Simulation summary

* GeSi3 in P3m1, neutral Ge vacancy, under -1.5% of biaxial strain in the (0001) plane, 36-atom cell, Si-rich: r²SCAN (remark: doubtful: it includes the strain energy of another functional's geometry) formation energy 3.9 eV